rev-vdW-DF2 run on CH2CHCHC adsorbed on Al/Rh-terminated RhAl(110) finished: shortest bond from adsorbate C to surface Rh = 2.04 Å, shortest bond from adsorbate C to surface Al = 2.08 Å, longest C-C bond length within the adsorbate = 1.49 Å, longest C-H bond length within the adsorbate = 1.10 Å
ωB97M-V//r²SCAN+rVV10 run on hydroxylated wurtzite ZnO(0001), with 5.6 bridging OH per nm², reaction O-H* + GaMe3 → O-GaMe2* + CH4 (first ligand exchange), 1.08 nm² cell (remark: not checked against measurements; a more strongly bound state lies off this path; the polar slab has an unscreened field) finished: adsorption energy before reaction (negative if bound) = -1.41 eV
B2GP-PLYP-D3(BJ)//ωB97X-D3(BJ) run on gas-phase DEA pathway of GaF2(OH) with GaF2⁻ as the ionic fragment and OH as the neutral fragment (remark: not checked against measurements) finished: thermochemical threshold energy at 0 K = 1.41 eV
HSE run on interstitial O in amorphous In-Ga-Zn oxide (In:Ga:Zn = 4:2:3), at a site where it rests at charge 0 as a peroxide ion, with O bonded to Ga at 1.92 Å, Zn at 2.08 Å, and O bonded to Zn at 1.94 Å, Zn at 1.99 Å, Fermi level at the conduction band minimum, against ½O2 (remark: a learned potential made the glass; not checked against measurements, and a related check on crystals missed; one site in one model) finished: formation energy (charge 0) = 1.09 eV, formation energy (charge -2) = -0.52 eV
LAK on r²SCAN geometries run on amorphous InGaZnO4, O atom (bonded to 1 In, 1 Ga and 2 Zn; 2.85 Å from the defect) at interstitial H (charge -1; as H on metal; nearest metals Ga at 1.6 Å, Zn at 1.8 Å, Zn at 2.9 Å, Zn at 3.2 Å and Zn at 3.3 Å) (remark: such values missed their lab check; a learned potential made the glass; the structure isn't a minimum in HSE06; usually not the lowest form at this charge) finished: quadrupole coupling C_Q of ¹⁷O = -2.21 MHz
ωB97M-V//ωB97X-D3(BJ) run on gas-phase dissociative ionization e⁻ + Ir(thd)(CO) → Ir(thd)⁺ + CO + 2 e⁻, thd: 2,2,6,6-tetramethyl-3,5-heptanedionato (remark: not checked against measurements; far from the other functionals) finished: thermochemical threshold energy at 0 K = 9.49 eV
r²SCAN+rVV10 run on CHF3 adsorbed on bare anatase TiO2(101), coverage 0.86 per nm², intact finished: deformation energy of the surface = 0.05 eV, deformation energy of the adsorbate = 0.05 eV, interaction energy of the deformed adsorbate and surface = -0.62 eV, nonlocal dispersion term of the adsorption energy = -0.19 eV, zero-point energy change on adsorption = 0.02 eV, highest harmonic wavenumber of the adsorbate = 3161 cm-1
PBE0-D3(BJ)//ωB97X-D3(BJ) run on loss of SiH3 from Ge(SiH3)2 to give Ge(SiH3) in the gas phase (remark: not checked against measurements) finished: bond dissociation energy at 0 K = 2.47 eV
r²SCAN-D4//ωB97X-D3(BJ) run on the gas-phase dissociation Ga(OiPr)2 → Ga(OiPr) + OiPr (remark: not checked against measurements) finished: bond dissociation energy at 0 K = 1.68 eV
ωB97X-D3(BJ) run on gaseous SiH2FCl⁺, doublet, cation of: chlorofluorosilane finished: shortest Si-H distance (center to ligand) = 1.463 Å, longest Si-H distance (center to ligand) = 1.605 Å, Si-F distance = 1.549 Å, Si-Cl distance = 2.027 Å, Cl-Si-F angle = 115 degrees, smallest Cl-Si-H angle = 74 degrees
transition-state theory with Eckart tunneling on ωB97M-V//ωB97X-D3(BJ) run on gas-phase silylation Al(CH3CH(CH3)O)(CH3)2 + Si2H6 → Al(CH3CH(CH3)O)(SiH3)(CH3) + SiH3CH3 (remark: not checked against measurements) finished: log10 of the rate constant in cm³ molecule⁻¹ s⁻¹ (100 °C, high-pressure limit) = -37.1, log10 of the rate constant in cm³ molecule⁻¹ s⁻¹ (200 °C, high-pressure limit) = -32.7, log10 of the rate constant in cm³ molecule⁻¹ s⁻¹ (300 °C, high-pressure limit) = -29.8, log10 of the rate constant in cm³ molecule⁻¹ s⁻¹ (400 °C, high-pressure limit) = -27.7
CCSD(T)//ωB97X-D3(BJ) run on gas-phase dissociative electron attachment e⁻ + RuMeF2 → RuMeF⁻ + F (remark: not checked against measurements; a structure keeps a stray imaginary mode) finished: thermochemical threshold energy at 0 K = 2.84 eV
r²SCAN run on amorphous ternary oxide containing gallium and zinc in a mole ratio of 2 to 1, Ga atom (bonded to 5 O; to 4 O without the defect; 3.74 Å from the defect) at interstitial H (charge -1; as H on metal; nearest metals Ga at 1.7 Å, Ga at 1.8 Å, Ga at 3.2 Å, Ga at 3.3 Å and Ga at 3.6 Å) (remark: not checked against measurements; a learned potential made the glass; usually not the lowest form at this charge; includes a lasting rearrangement of the glass; without the cell's charged background, about 0.2 eV higher per unit of positive charge; with the core hole its sign may differ) finished: initial-state Ga 1s binding-energy shift (relative to its element's mean in the defect-free film) = -0.04 eV, initial-state Ga 1s binding-energy shift (relative to the same atom without the defect) = -0.60 eV
LAK on r²SCAN geometries run on amorphous ternary oxide containing indium and gallium in a mole ratio of 1 to 1, Ga atom (bonded to 4 O; 3.54 Å from the defect) at an O vacancy holding one H (charge +1; as H on metal; the missing O was bonded to 3 In; nearest metals In at 2.0 Å, In at 2.2 Å, In at 2.5 Å, Ga at 3.4 Å and In at 3.4 Å) (remark: such values missed their lab check; a learned potential made the glass) finished: quadrupole coupling C_Q of ⁷¹Ga = 27.5 MHz
ωB97M-V/SMD//B3LYP-D4 run on breaking of the Si-N bond by OH⁻(aq) in SiN_x modeled as the cluster Si(NH2)3-NHSiF3, 3 additional explicit water molecules, 1 M etchant, associative mechanism (remark: this method missed its lab check; ωB97M-V's Si-N barriers are far below those from measured etch rates) finished: Gibbs energy barrier at 25 °C (largest rise from the reactants or any minimum reached first) = 68.2 kJ/mol, log10 of the Eyring rate per bond in s⁻¹ (25 °C, 1 mol/L of etchant) = 0.8, log10 of the second-order Eyring rate constant per bond in L mol⁻¹ s⁻¹ (25 °C, dilute limit) = 0.8
scalar-relativistic ωB97M-V run on an isolated pair of neutral Ne and Cs atoms, lowest electronic state found, relative to the separate atoms (remark: not checked against measurements; the basis may hold a barely bound electron too tightly) finished: interaction energy (0.35 Å apart) = 2779.2 eV